DFT results

PBEsol run on NiSn₆Bi(110) in C2/m, film thickness 17.1 Å finished: N(E) within ~0.2 eV of EF = 0.453 states/eV per atom
MACE-MPA-0 (machine-learned potential) run on Ni2GaP in P21/c, (010) surface, 8.4 Å film finished: surface formation energy = 1.25 J/m^2
r2SCAN run on ZrNbCo₄ in F4̄3m, Sc_Zr defect, substituted fraction x = 1/4 finished: a = 6.849 Å, average nearest-neighbor distance at the 16-coordinate dopant site = 2.862 Å, per-atom volume change ΔV/V0 = -0.441 %
PBEsol run on La₂YLuO₆ in P2₁/c, Eu_La defect, substituted fraction x = 1/8 finished: a = 5.796 Å, b-axis length = 6.002 Å, unit cell dimension c = 10.18 Å, average nearest-neighbor distance at the 6-coordinate dopant site = 2.448 Å, per-atom volume change ΔV/V0 = -0.551 %
r2SCAN run on PtGaGe in F-43m finished: N(E) within ~0.4 eV of EF = 0.290 states/eV per atom
WC run on AuSn₄Sb(010) in C2/c, film thickness 8.7 Å (remark: doubtful: it includes the strain energy of another functional's geometry) finished: surface formation energy = 0.61 J/m^2
r2SCAN run on Sn₃Si₆C in Imm2 finished: E_form = 0.37 eV atom⁻¹
LAK run on Hf₃Ti₂Ge₃ in P6₃/mcm, Geᵢ (q = 0) defect, simulation box of 32 atoms finished: N(E) within ~0.4 eV of EF = 0.476 states/eV per atom